First-principles data

Calculations on Si(Al) (site 2 of 3) in Al2O3 (space group R-3, no. 148) (1 in 16) with DFT (PBEsol) (remark: doubtful: it includes the strain energy of another functional's geometry) yield a substitution energy of 5.0 eV.
With PBE+D3, we obtain for LiBi4Sb4InTe14 (space group P2/m) (remark: doubtful: it includes the strain energy of another functional's geometry) a formation energy from the elements of -0.2 eV atom⁻¹.
With DFT (PBE), we obtain for In (space group Fm-3m) a bulk modulus of 34 GPa. Experimentally, In (I4/mmm) has a bulk modulus of 42 GPa.
Calculations on a (11-20) slab of h-MgO (5.2 Å film) with HSE06@PBE yield a calculated E_g^dir of 4.545 eV. As measured, bulk MgO (Fm-3m) has a band gap of 8.0 eV (probably optical gap).